DFT results

1. SiH₃SiH₂SiH₂(ads) → SiH₂SiH₂(ads) + SiH₃(ads) on Mo₃Si(110) with Si termination: harmonic transition-state theory on optB88-vdW//rev-vdW-DF2 (remark: the same calculation in rev-vdW-DF2 missed its lab check on barriers; an adsorbate has partly split) log10 k_fwd (s⁻¹) at 200 °C 9.8, log10 k_fwd (s⁻¹) at 300 °C 10.2, log10 k_fwd (s⁻¹) at 400 °C 10.6